Calculated properties

Crystal	System	Method	Result
intermediate in the aqueous oxidation of the Si-C bond of Si(OSiH3)2(OH)-CH3 (a cluster model of a low-k organosilicate) by peracetic acid	3 further explicit waters, etchant at 1 mol/L, multistep oxidation; at this point: adduct	ωB97M-V/SMD//B3LYP-D4	Si-C Wiberg bond order (bond to the leaving group) 0.82; IAO atomic charge at the Si centre 1.76 e; IAO charge on the leaving C -0.91 e
second transition state in the aqueous cleavage of the Si-C bond of SiF3-CH2OH (a cluster model of a low-k film, as made or after a plasma) by acid hydrolysis with H3O⁺	3 further explicit waters, etchant at 1 mol/L, associative path; at this point: Si-O forms, Si-C breaks and H transfer	ωB97M-V/SMD//B3LYP-D4	Si-C Wiberg bond order (bond to the leaving group) 0.43; IAO atomic charge at the Si centre 1.98 e; IAO charge on the leaving C -0.42 e
first TS of aqueous Si–C bond scission in the low-k OSG cluster model Si(OH)F2–CH3 by H3PO4	3 further explicit waters, etchant at 1 mol/L, associative path; at this point: Si-O forms	ωB97M-V/SMD//B3LYP-D4	Si-C Wiberg bond order (bond to the leaving group) 0.83; IAO atomic charge at the Si centre 1.91 e; IAO charge on the leaving C -0.93 e; Wiberg bond index (WBI) for the incipient Si–O bond 0.21
intermediate in the aqueous cleavage of the Si-C bond of Si(OH)2F-CH3 (a cluster model of a low-k organosilicate) by water (helped by NH3)	3 further explicit waters, etchant at 1 mol/L, associative path; at this point: adduct	ωB97M-V/SMD//B3LYP-D4	Si-C Wiberg bond order (bond to the leaving group) 0.76; IAO atomic charge at the Si centre 1.81 e; IAO charge on the leaving C -0.93 e
second transition state in the aqueous cleavage of the Si-C bond of Si(OH)3-CH2SiH3 (a cluster model of SiC or SiCO) by HF	6 further explicit waters, etchant at 1 mol/L, dissociative path; at this point: Si-C breaks and 2 H transfers	ωB97M-V/SMD//B3LYP-D4	Si-C Wiberg bond order (bond to the leaving group) 0.27; IAO atomic charge at the Si centre 1.93 e; IAO charge on the leaving C -0.98 e
first transition state in the aqueous cleavage of the Si-C bond of SiF3-CH=CH2 (a cluster model of a low-k film, as made or after a plasma) by water	3 further explicit waters, in pure water, associative path; at this point: Si-O forms	ωB97M-V/SMD//B3LYP-D4	Si-C Wiberg bond order (bond to the leaving group) 0.81; IAO atomic charge at the Si centre 1.95 e; IAO charge on the leaving C -0.63 e; Wiberg bond index (WBI) for the incipient Si–O bond 0.21
first transition state in the aqueous cleavage of the Si-C bond of Si(OH)F2-CH2SiH3 (a cluster model of SiC or SiCO) by HF with H3O⁺	3 further explicit waters, etchant at 1 mol/L, its parts already together, associative path; at this point: Si-F forms and H transfer	ωB97M-V/SMD//B3LYP-D4	Si-C Wiberg bond order (bond to the leaving group) 0.81; IAO atomic charge at the Si centre 1.93 e; IAO charge on the leaving C -1.14 e; Wiberg bond index (WBI) for the incipient Si–F bond 0.17